Simulation summary

BiSbSeTe2, 2D sheet | DFT-r2SCAN | a-axis length 4.262 Å | cell length b 7.415 Å | average nearest-neighbor distance 2.950 Å | vertical distance between the top and bottom atoms 7.165 Å | average distance between Se and its 6 nearest neighbours 3.081 Å